Simulation summary

## B1 Ga2 In1 P4 (No. 160)
GFN1-xTB (tight binding) results
remark: without LO-TO splitting
maximum zone-center phonon frequency (no LO-TO splitting): 650 cm^-1

## Ag1 Be1 Na1 Se4 Si1 (No. 82)
r2SCAN results
remark: without LO-TO splitting
maximum zone-center phonon frequency (no LO-TO splitting): 488 cm^-1

## Al1 In1 Sc1 Ti1 (No. 139)
HSE06 results
remark: without LO-TO splitting
maximum zone-center phonon frequency (no LO-TO splitting): 302 cm^-1

## Nb1 Si2 (No. 63), +1.2% biaxial strain in the (001) plane
HSE06 results
remark: without LO-TO splitting
maximum zone-center phonon frequency (no LO-TO splitting): 437 cm^-1

## Ag1 Li2 P1 S4 (No. 121), +6.75% shear strain between [100] and [001]
r2SCAN results
remark: without LO-TO splitting
maximum zone-center phonon frequency (no LO-TO splitting): 529 cm^-1

## Cd1 Hg2 Mg1 Se4 (No. 6)
PBEsol results
remark: without LO-TO splitting
maximum zone-center phonon frequency (no LO-TO splitting): 273 cm^-1

## YSi2TaSe8 (I-4m2)
MACE-MPA-0 (machine-learned potential) results
remark: without LO-TO splitting
maximum zone-center phonon frequency (no LO-TO splitting): 401 cm^-1

## Mo3 S5 Te3 Ti1 (No. 156)
r²SCAN+D3(BJ) results
remark: without LO-TO splitting
maximum zone-center phonon frequency (no LO-TO splitting): 441 cm^-1

## Al2 N7 Sc2 Y3 (No. 139)
PBEsol results
remark: without LO-TO splitting
maximum zone-center phonon frequency (no LO-TO splitting): 786 cm^-1

## Cd1 Hg1 Te4 Zn2 (No. 82)
LDA results
remark: without LO-TO splitting
maximum zone-center phonon frequency (no LO-TO splitting): 193 cm^-1

## Mg1 Pb5 Te7 Zn1 (No. 160)
PBEsol results
remark: without LO-TO splitting
maximum zone-center phonon frequency (no LO-TO splitting): 264 cm^-1

## Nb1 Ni1 Sn1 (No. 194)
PBEsol results
remark: without LO-TO splitting
maximum zone-center phonon frequency (no LO-TO splitting): 248 cm^-1